Simulation summary

compound & space group & system & functional & result \\
\hline
GePb3C6 & Cm & - & RPBE & density of states within about 0.2 eV of the Fermi energy 0.281 states/eV per atom \\
rutile-type IrO2 & - & (110)-plane biaxial strain: -1% & DFT (PBEsol) & density of states within about 0.2 eV of the Fermi energy 0.473 states/eV per atom; strain-induced change in total energy 5.368 meV atom⁻¹; mean biaxial stress (tension positive) -7.829 GPa \\